Simulation summary

transition-state theory on optB88-vdW//r2SCAN+rVV10 (no better than guessing on published processes) gives the initial uptake of HfCl4 after the inhibitor bis(dimethylamino)dimethylsilane (100 Pa; a full layer wherever it stays) on TiN(111) bearing a full monolayer of O on the next N sites, one third of them capped with H, vs. amorphous SiO2 at 4.1 OH/nm² (precursor supplied at 10 Pa) (remark: r2SCAN+rVV10 missed its lab check on sticking probabilities; first steps on ideal surfaces, not a film's selectivity; one patch of a glass that a learned potential made; the slab has a lower form; this approach missed its lab check on selectivity; uptake on SiO2 is rough; uptake on oxidised TiN is rough) a log10 of the uptake rate ratio, surface-oxidized TiN versus SiO2, 150 °C of 0.0, a log10 of the uptake rate ratio, surface-oxidized TiN versus SiO2, 250 °C of 0.4 and a log10 of the uptake rate ratio, surface-oxidized TiN versus SiO2, 350 °C of 0.9.